formula & system & method & remark & result \\
\hline
interstitial W atom inside a free-standing 2H-WSe$_{2}$ monolayer at +4% biaxial strain & - & r2SCAN+rVV10 + SOC & such values missed their lab check & ε(1+/0) − E$_{v}$ 0.14 eV; E$_{c}$ − ε(1+/0) 0.83 eV; defect level ε(+1/0) with respect to the vacuum level -5.12 eV \\
SiH3 adsorbed on Si-terminated NiSi2(111) precovered with 3.3 acac per nm² & 1.54 nm² cell, acac: acetylacetonate & rev-vdW-DF2 & - & shortest silicon-silicon bond from adsorbate to surface 2.33 Å; largest Si-H bond length inside the adsorbate 1.50 Å \\
W(110) (clean surface) & inhibitor layer of methanethiol (bound by MeSH → CH3S* + ½ H2), surface cell area 1.48 nm² & r2SCAN+rVV10 & this method missed its lab check on layers' densities and losses; its electronic state is in doubt & saturation coverage θ$_{sat}$ (filled until no sites remain or further molecules gain over 2.0 eV less than the first) 8.1 molecules per nm² \\
CH$_{3}$NC(CH$_{3}$)NC + O → CH$_{2}$NC(CH$_{3}$)NC + OH reaction with all species adsorbed on Ir(111) & - & RPBE//rev-vdW-DF2 & not checked against measurements & reaction energy at infinite separation of the adsorbed species -0.02 eV \\
zircon-type HfSiO$_{4}$ & Si vacancy, total spin moment of 2 μB in the -2 charge state and 1 μB in the -3 charge state & HSE06 & one charge is never the lowest (negative U); the spin is unsure; such energies were too low in their lab check & vertical luminescence energy for conduction-band electron capture, initial defect charge -2 3.04 eV; vertical photoionisation energy for electron release from charge state -3 5.95 eV; photon energy of vertical emission on hole capture at charge -3, if radiative 1.29 eV; vertical photoionization energy for hole emission from charge state -2 4.21 eV \\
amorphous ternary oxide containing indium and zinc in a mole ratio of 1 to 5 & O atom (bonded to 3 In and 1 Zn at 2.07 to 2.20 Å), sample 2, generated by quenching, no defect introduced & LAK on r2SCAN geometries & such values missed their lab check; a learned potential made the glass & NQCC C_Q for ¹⁷O 2.60 MHz \\
amorphous ternary oxide containing indium and gallium in a mole ratio of 1 to 1 & In atom (bonded to 6 O; 3.99 Å from the defect) at interstitial H (charge -1; as H on metal; nearest metals Ga at 1.6 Å, Ga at 2.5 Å, Ga at 2.5 Å, In at 2.9 Å and Ga at 3.2 Å) & r2SCAN & not checked against measurements; a learned potential made the glass; usually not the lowest form at this charge; without the cell's charged background, about 0.2 eV higher per unit of positive charge; with the core hole its sign may differ & initial-state In 1s core-level shift (CLS) from the mean In binding energy in the defect-free film -0.14 eV; initial-state In 1s core-level shift (CLS) from the same atom's binding energy in the pristine structure -0.01 eV \\
Al(CH3CH(CH2)CH3)2(acac) adsorbed on Al/Ni-terminated NiAl(110) & acac: acetylacetonate & RPBE//rev-vdW-DF2 & the same calculation in rev-vdW-DF2 missed its lab check & ΔE$_{ads}$ (negative for stable adsorption) 1.40 eV; ΔE$_{form}$ (ref. Al(s), CH$_{4}$(g), H$_{2}$O(g), H$_{2}$(g)) 12.32 eV \\
amorphous multicomponent oxide with In, Ga and Zn cations in a mole ratio of 2:2:1 & O atom (bonded to 2 In and 1 Ga; 2.75 Å from the defect) at interstitial H (charge -1; as H on metal; nearest metals In at 1.7 Å, In at 3.1 Å, In at 3.2 Å, Ga at 3.4 Å and Ga at 3.5 Å) & r2SCAN & such values missed their lab check; a learned potential made the glass; usually not the lowest form at this charge; includes a lasting rearrangement of the glass & NQCC C_Q for ¹⁷O 3.03 MHz; EFG asymmetry parameter η 0.34 \\
D022 VAl$_{3}$ & - & rev-vdW-DF2 & - & nearest-neighbour Al-Al distance 2.655 Å; minimum Al-V distance 2.655 Å \\
Wulff shape of non-polar orthorhombic (Pbcn) ZrO2 & with water at a chemical potential of -1.5 eV from a free molecule's energy at 0 K, built from the faces (001), (010), (011), (100), (101), (110), (111) & r2SCAN+rVV10 & not checked against measurements; the Pbcn crystal isn't quite a minimum & area share of the (011) faces 2 % \\
bare rutile SnO2(110) & ordered monolayer of the thiol C4H10S (R-SH → RS* + H*, R = butyl, H* on a surface anion), packing density 2.33 molecules/nm², 1 per supercell & rev-vdW-DF2 & this kind of calculation missed its lab check; sensitive to the slab's thickness; such tilts were far too large & off-normal tilt of the molecular chains 69 deg \\